Calculated properties

Hg₇Cd₈RuSe₈S₈ (space group #1) | r2SCAN+rVV10 | magnetic moment per atom 0.00 Bohr magnetons per atom
Cu₂CdGeTe₂Se₂ (space group #5) | HSE06 with spin-orbit coupling | offset of the lowest direct bandgap above the fundamental bandgap (HSE06 hybrid functional with spin–orbit interaction) 0.00 eV | SOC-induced band gap narrowing (HSE06) 0.13 eV